## amorphous indium zinc oxide with an atomic In:Zn ratio of 2:1, In atom (bonded to 6 O; 3.98 Å from the defect) at an O vacancy holding one H (charge +1; as H on metal; the missing O was bonded to 3 In; nearest metals In at 2.0 Å, In at 2.3 Å, In at 3.4 Å, In at 3.6 Å and In at 3.8 Å)
r2SCAN results
remark: not checked against measurements; a learned potential made the glass; without the cell's charged background, about 0.2 eV higher per unit of positive charge; with the core hole its sign may differ
initial-state chemical shift of the In 1s binding energy from its mean in the defect-free film: -0.09 eV
initial-state chemical shift of the In 1s XPS binding energy from the same atom's defect-free value: 0.07 eV